Simulation summary

We ran optB88-vdW//rev-vdW-DF2 on the dissociation of adsorbed CH₃F into adsorbed CH₃ and adsorbed F on the Si-terminated (021) surface of C49-TiSi₂ (indexed with a < c < b) (remark: not checked against measurements) and found that its ΔrE for separately adsorbed species is -2.46 eV.

We ran rev-vdW-DF2//r2SCAN+rVV10 on the reaction Hf(MeCp)2Me2 → Hf(MeCp)2Me* + Me* (Hf(MeCp)2Me2 = dimethylbis(methylcyclopentadienyl)hafnium) on hydroxylated monoclinic ZrO2(-111), with 4.5 bridging OH per nm² (1.33 nm² cell) (remark: not checked against measurements) and found that its ΔE_rxn (separated reactants → adsorbed products, surface annealed) is -1.07 eV.